Q: What does PBEsol give for CaAu2Si (R-3m)?
A: The Debye characteristic temperature from elastic data is 215.1 K.

Q: What does PBEsol give for Hf4N4SO (Cmmm)?
A: The Debye characteristic temperature from elastic data is 281.6 K.

Q: What does PBEsol give for Mg2Cd4S3Se3 (P3m1)?
A: The Debye characteristic temperature from elastic data is 213.8 K.

Task: estimate the PBEsol result for KCuO (Cmcm).
Answer: Debye characteristic temperature from elastic data 217.0 K

Q: What does MACE-MPA-0 (machine-learned potential) give for CuNi2Si (P4/mmm)?
A: The Debye characteristic temperature from elastic data is 465.1 K.

Q: What does vdW-DF-cx give for RbBrCl2 (R-3m)?
A: The Debye characteristic temperature from elastic data is 161.9 K.

Task: estimate the PBEsol result for Na2TlPBr6 (R-3).
Answer: Debye characteristic temperature from elastic data 142.9 K

Q: What does PBEsol give for Mg4CdS5 (I-4m2)?
A: The Debye characteristic temperature from elastic data is 305.5 K.

Q: What does r2SCAN give for Ru2CuAl (P4/mmm)?
A: The Debye characteristic temperature from elastic data is 487.7 K.

Task: estimate the PBEsol result for Nb6TaAl (Cmmm).
Answer: Debye characteristic temperature from elastic data 312.2 K

Task: estimate the PBEsol result for SrCaSb2O4Cl2 (Amm2).
Answer: Debye characteristic temperature from elastic data 264.8 K

Q: What does PBEsol give for Hf2TiRuN4 (P2/m)?
A: The Debye characteristic temperature from elastic data is 499.7 K.